DFT results

Formula & Symmetry & System & Theory & Remark & Result \\
\hline
WMn3Co4P4 & Pm & +2.25% biaxial strain in the (100) plane, other dimensions held & GGA-PBE & doubtful & strain energy 16.22 meV/atom \\
PtZrP2Cl2 & Pm & uniaxial strain ε = -0.5% along [100] & PBE+D3(BJ) & - & strain energy 0.125 meV/atom; uniaxial normal stress (compression negative) -0.387 GPa \\
B20 MnSi & P213 & -1.6% biaxial strain in the (001) plane & MACE-MPA-0 (machine-learned potential) & - & strain energy 7.336 meV/atom; average in-plane stress (tensile positive) -6.328 GPa \\
ordered Mg0.5Zn0.5Se & R3m & (0001) biaxial strain, ε = +1.5% & DFT-LDA & - & strain energy 3.292 meV/atom; average in-plane stress (tensile positive) 1.571 GPa \\
zinc-blende ZnTe & - & +2% (001) biaxial strain, out-of-plane dimension fixed & GGA-PBE & - & strain energy 6.308 meV/atom; average in-plane stress (tensile positive) 1.753 GPa \\
Ir3Co5 & Fmm2 & -3.6% biaxial strain in the (100) plane & GGA-PBEsol & doubtful & strain energy 54.43 meV/atom \\
NaCl-type barium sulfide & - & uniaxial strain ε = +2% along [110] & PET-OMAD-S (machine-learned potential) & - & strain energy 1.978 meV/atom; uniaxial normal stress (compression negative) 1.005 GPa \\
Al2BiScO6 & R3 & uniaxial strain ε = +0.8% along [1-100] & PET-MAD-S 1.6+D3(BJ) (machine-learned potential) & - & strain energy 0.613 meV/atom; uniaxial normal stress (compression negative) 2.356 GPa \\
ZrZn4Sb2As2 & P4/mmm & (001) biaxial strain, ε = +3% & PET-OMAD-S (machine-learned potential) & - & strain energy 11.19 meV/atom; average in-plane stress (tensile positive) 2.611 GPa \\
Ga4TeSeS2 & Fmm2 & -1.5% [001] uniaxial strain, lateral dimensions fixed & GGA-PBEsol & - & strain energy 0.710 meV/atom; uniaxial normal stress (compression negative) -0.534 GPa \\
tin dioxide & C2 & (001) biaxial strain, ε = +2% & PET-OMAD-S (machine-learned potential) & - & strain energy 1.927 meV/atom; average in-plane stress (tensile positive) 0.593 GPa \\
zirconia & Pca21 & +3% [010] uniaxial strain, lateral dimensions fixed & GGA-PBE & - & strain energy 11.31 meV/atom; uniaxial normal stress (compression negative) 10.60 GPa \\
ordered MoS1.5Te0.5 & Imm2 & +1.6% [100] uniaxial strain, lateral dimensions fixed & PET-MAD-S 1.6+D3(BJ) (machine-learned potential) & - & strain energy 2.782 meV/atom; uniaxial normal stress (compression negative) 2.730 GPa \\
Al2Ga3InP6 & Pm & uniaxial strain ε = +1.5% along [010] & GGA-PBE & - & strain energy 1.749 meV/atom; uniaxial normal stress (compression negative) 1.723 GPa \\
Co2GeS2Se & P21 & (010) biaxial strain, ε = +1.2% & GGA-PBEsol & - & strain energy 4.358 meV/atom; average in-plane stress (tensile positive) 4.253 GPa \\
MgSiO3 & R32 & -2.4% uniaxial strain along [1-100] & GGA-PBE & - & strain energy 5.133 meV/atom; uniaxial normal stress (compression negative) -7.550 GPa \\